formula & symmetry & case & functional & remark & top optical phonon [cm⁻¹] \\
\hline
CuTe2Br & - & 2D form & PET-MAD-S 1.6 (machine-learned potential) & without LO-TO splitting & 198 \\
indium monosulfide (InS) & - & 2D form & optB88-vdW & without LO-TO splitting & 279 \\
Li3LaBi2 & P-3m1 & - & RPBE & without LO-TO splitting & 333 \\
MoWO5 & Amm2 & - & CHGNet 0.3.0 (machine-learned potential) & without LO-TO splitting & 783 \\
CdZnSe2 & P-4m2 & - & Stillinger-Weber (force field) & without LO-TO splitting & 315 \\
MnBr2 & - & sheet, +1.5% biaxial strain in its plane & PBEsol & without LO-TO splitting & 231 \\
SnSiO4 & Cmmm & +1.5% biaxial strain in the (001) plane & PBE & without LO-TO splitting & 773 \\
Hg5Se2Te3 & R3m & ε_biax = +3% in the (001) plane & SevenNet-l3i5 (machine-learned potential) & without LO-TO splitting & 147 \\